Calculated properties

Au2SnSb (space group R-3m, #166), (11-20) in-plane biaxial strain of +0.75% by DFT (PBEsol) -> density of electronic states g(E) within roughly 0.2 eV on either side of the Fermi level 0.465 states/eV per atom, Fermi velocity averaged over the Fermi surface 10.09 10⁵ m/s, energy relative to the unstrained structure 0.838 meV/atom, average in-plane normal stress (+ tensile, − compressive) 0.684 GPa